Computed values

| Formula | Symmetry | Case | Functional | Remark | Result |
|---|---|---|---|---|---|
| In4GaN4Sb | R3m | - | r2SCAN+rVV10 | - | average volume per atom 17.6 A^3/atom |
| Mn3Ir4Ga | Pmmm | -2.4% isotropic strain within the (001) plane | DFT-HSE06 | - | calculated bandgap 0.00 eV |
| LaCo | P63/mmc | -0.5% isotropic strain within the (0001) plane | DFT-PBEsol | doubtful | magnetization M 0.26 μB per atom |
| CdMnSe2 | Cm | +1.6% biaxial (001) strain at constant perpendicular cell length | DFT-PBEsol | - | electron effective mass m* 0.14 m₀ |
| TiMo3N4 | P2/m | +1.5% biaxial strain in the (001) plane | PET-MAD-S 1.6 (machine-learned potential) | - | average volume per atom 10.1 A^3/atom |
| K4Au2PBi | Amm2 | uniaxial strain ∥ [100]: -2% | DFT-HSE06 | - | average volume per atom 32.5 A^3/atom |
| BiGa2FeO6 | R3 | - | DFT-PBEsol | not the ground state | Debye characteristic temperature from elastic data 438.5 K |
| Y2S2Se | R-3m | at the lattice parameters of Bi2S2Se | HSE06+D3(BJ) | - | calculated bandgap 3.26 eV |
| Cu3MnSe2S2 | Cmm2 | - | PET-OMat-S (machine-learned potential) | - | average volume per atom 21.2 A^3/atom |
| Ne | Fm-3m | 4.5 GPa | rVV10 | doubtful | mh* (harmonic average over directions) 3.363 m₀ |
| Ta2MnPt9 | P4/mmm | - | BEEF-vdW | - | magnetization M 0.41 μB per atom |
| Co2Pt5Ge3Si5 | R3m | - | DFT-r2SCAN | - | crystallographic density Dx 10.01 g cm⁻³; average nearest-neighbor distance ⟨dNN⟩ 2.387 Å; a-axis length 3.646 Å; c 62.76 Å; average nearest-neighbor distance at the 8-coordinate Ge site 2.753 Å |
| Zr2Pt2Se7Te | P3m1 | - | rev-vdW-DF2 | - | density of states within about 0.4 eV of the Fermi energy 0.288 states/eV per atom |
| Zn4InPbSi2As8 | Amm2 | uniaxial strain ∥ [010]: +1% | GAM | - | density of states within about 0.4 eV of the Fermi energy 0.371 states/eV per atom; E_strain 0.333 meV atom⁻¹; uniaxial stress σ (positive in tension) 0.564 GPa |
| Y3Sc2GaN6 | Pmm2 | - | DFT-r2SCAN | - | calculated direct band gap 0.782 eV |
| Mn3Fe2Co2 | Cm | - | MEAM (force field) | without LO-TO splitting | highest phonon wavenumber at q = 0 (without LO–TO splitting) 271 cm^-1 |